Calculated properties

Crystal; Case; Functional; Remark; Lowest-formation-energy charge state at the VBM of monoclinic HfO2 [e]; Stable charge with the Fermi level at the CBM of monoclinic HfO2 [e]
O vacancy with added H near the interface of monoclinic HfO2(001) on amorphous SiO2; located in the monoclinic-phase HfO2, 0.5 Å off interface #2; r²SCAN; "one site in one model; shallow levels aren't counted; the passivant doesn't stay bonded at the defect; includes a wider rearrangement of the stack; its depth differs with its charge"; 3; -1